Calculated properties

MEAM (force field) run on wurtzite aluminium nitride (space group P63mc), (11-20) face, 9.3 Å thick film finished: surface energy = 1.78 J/m2
PBE+D3(BJ) run on SiGe5N8 (space group R-3m) (remark: doubtful: it includes the strain energy of another functional's geometry) finished: energy of mixing from Si3N4 and Ge3N4 in the Fd-3m structure = 1.452 meV/atom
LDA run on CoNi2Si6 (space group Immm), Sb substituting for Si (next to 2 Co and 2 Ni), 1 in 24 finished: density of states within about 0.4 eV of the Fermi level = 0.210 states/eV per atom
PBE run on SnGeSc2Te5 (space group Cm) finished: density = 5.485 g/cm³, mean distance to the nearest neighbour = 2.884 Å, lattice constant a = 13.39 Å, lattice constant b = 6.066 Å, lattice constant c = 9.453 Å, β of the conventional cell = 133.5 °